Calculated properties

We ran r²SCAN on a Ti-on-Hf substitution (TiHf) in ordered Hf0.5Zr0.5O2 (space group #7) (net spin 1 μB at charge -1 and 2 μB at charge -2) (remark: the host also self-traps holes; such energies were too low in their lab check) and found that its vertical emission energy if radiative (hole capture at charge -2) is 3.51 eV.
We ran HISS on a Mn-on-Si substitution (MnSi) in 3C-silicon carbide (space group #216) (net spin 3 μB at charge 0 and 4 μB at charge -1) (remark: such values missed their lab check) and found that its vertical emission energy if radiative (electron capture at charge 0) is 0.67 eV, its vertical photoionization energy (electron release from charge -1) is 1.35 eV, its vertical emission energy if radiative (hole capture at charge -1) is 1.41 eV and its vertical photoionization energy (hole release from charge 0) is 2.09 eV.
When the Be-vacancy pair (BeGa–VGa) in wurtzite gallium nitride (space group #186) (net spin 2 μB at charge +2 and 1 μB at charge +1) is calculated with r²SCAN (remark: the same atoms are lower as another defect; such energies were too low in their lab check), the vertical emission energy if radiative (electron capture at charge +2) is 1.71 eV and the vertical photoionization energy (hole release from charge +2) is 0.65 eV.
When an oxygen divacancy (VO–VO) in monoclinic hafnium oxide (on the O site with 4 Hf neighbours at a mean 2.20 Å and the O site with 4 Hf neighbours at a mean 2.20 Å, net spin 0 μB at charge -2 and 1 μB at charge -3) is calculated with DD-r2SCAN (remark: the spin is unsure; a lower electronic state was found; the host also self-traps holes; such values missed their lab check), the vertical emission energy if radiative (hole capture at charge -3) is 5.53 eV.